At the PET-MAD-S 1.6 (machine-learned potential) level, CaLaSn (space group P63/mmc) (remark: doubtful: the cell and its end members may not have kept one structure) shows an energy of mixing from La2Sn and Ca2Sn in the P63/mmc structure of 43.34 meV/atom.